Simulation summary

## Ga8Co4Sr in #139
DFT (r2SCAN) results
V/N: 14.9 Å3/atom

## Pd3MgCa2Si4 in #115
DFT (r2SCAN) results
V/N: 18.1 Å3/atom

## Sr2Pt6GeAs in C2/m
DFT (r2SCAN) results
intraband plasma frequency: 3.46 eV
root-mean-square Fermi velocity: 5.48 ×10⁵ m/s
bulk resistivity × electron mean free path: 24.0 ×10⁻¹⁶ Ω m²
lowest plasma frequency ωp: 2.82 eV
maximum plasma frequency: 3.78 eV
ρλ along the most favorable axis: 20.6 ×10⁻¹⁶ Ω m²

## Bi3InK6 in #2
r²SCAN+rVV10 results
energy above the hull (EAH): 0.0 meV/atom
atomization energy per atom: 2.09 eV/atom
density: 3.85 g cm⁻³
formation enthalpy with spin-orbit coupling: -0.508 eV/atom

## MgCsAt3 in #194
r²SCAN+rVV10 results
unsigned quadrupole coupling constant (QCC) of Mg: 0.343 MHz
highest nuclear quadrupole resonance frequency of magnesium: 0.103 MHz
principal component of the electric field gradient at the astatine site: -36.0 ×10²¹ V/m²
asymmetry parameter η of the At EFG tensor: 0.61

## Cr2Mn21C6 in P1
DFT (r2SCAN) results
K0: 127 GPa

## LiKI2Br6 in #1
r²SCAN+rVV10 results
orbital-resolved DOS at EF for I 5p (eV⁻¹ per I atom): 0.24
orbital-resolved DOS at EF for Br 4p (eV⁻¹ per Br atom): 0.085

## AlRu2Nb6 in #12, recoil-free γ-ray resonance absorption by ruthenium-99
DFT (r2SCAN) results
ruthenium isomer shift referenced to metallic ruthenium: -0.09 mm/s
Ru quadrupole interaction eQV_zz: 0.55 mm/s
principal component of the electric field gradient at the ruthenium site: 7.09 ×10²¹ V/m²
asymmetry parameter η of the Ru EFG tensor: 0.04

## TiZrBr4 in #8
r²SCAN+U+rVV10 results
unsigned quadrupole coupling constant (QCC) of Ti: 18.1 MHz
highest nuclear quadrupole resonance frequency of titanium: 3.88 MHz

## NiEuIO6 in #149
DFT (r2SCAN) results
logarithmic volume derivative of the magnetic moment: 0.04
bulk modulus B: 126 GPa

## C16H12Cl2O2S in #2
r²SCAN+rVV10 results
effective hole mass 20° away from the [1−10] direction: 13 m0
effective hole mass 21° away from the [110] direction: 22 m0
effective hole mass along a direction tilted 7° from the c axis: 46 m0

## K3CrS3 in C2/m
r²SCAN+rVV10 results
mean Cr spin moment together with the spin it induces in its surroundings: 3 μ_B